First-principles data

| Formula | Space group | Case | Theory | Remark | Effective mass of electrons [m_e] | expt. |
|---|---|---|---|---|---|---|
| C₁₄H₁₄N₄O₄ | P1̄, triclinic | - | LDA | doubtful | 3.92 | - |
| Li₂AgF₃ | P3̄m1, trigonal | pressure: 4.5 GPa | HSE06 | doubtful: two programs disagree under PBEsol | 1.17 | - |
| RuN₃O₃I | P6₃mc, hexagonal | constrained to the RuN₃O₃Br lattice | LDA | doubtful | 6.73 | - |
| Mg₅HgSTe₅ | Pmm2, orthorhombic | - | PBEsol | - | 0.15 | - |
| Sn₃HfO₈ | C222, orthorhombic | - | mBJ | - | 0.41 | - |
| C₇H₅Br₂NO₂ | P1̄, triclinic | - | rVV10 | doubtful | 5.50 | - |
| C₁₀H₁₅N₃O₈ | P1, triclinic | - | rVV10 | doubtful | 4.37 | - |
| C₆F₈O₄ | P1̄, triclinic | - | r²SCAN+D3(BJ) | doubtful | 5.34 | - |
| Nb₂O₅ | P1̄, triclinic | pressure: 16 GPa | r²SCAN+D3(BJ) | - | 1.27 | Nb2O5 (α): electron mass 4 m_e (oxygen-deficient, n-type, Seebeck effect) |
| TlMgSbBr₆ | P312, trigonal | - | PBEsol | - | 1.01 | - |
| NaLaSn₂O₆ | P4/mmm, tetragonal | - | PBEsol | - | 0.22 | - |
| BiInO₃ | P2/m, monoclinic | - | PBEsol | - | 0.47 | - |
| Ge₄SSe₃ | Pm, monoclinic | uniaxial strain ∥ [010]: -1% | LDA | doubtful: it relaxed to a cell whose proportions differ from the given one's by over 8% | 0.18 | - |
| Al₄Ti₃O₁₂ | R3̄, rhombohedral | - | TM | - | 2.14 | - |
| CuAlO₂ | Pna2₁, orthorhombic | - | r2SCAN | - | 0.55 | - |
| He | Fm3̄m, cubic | - | mTASK | - | 1.04 | - |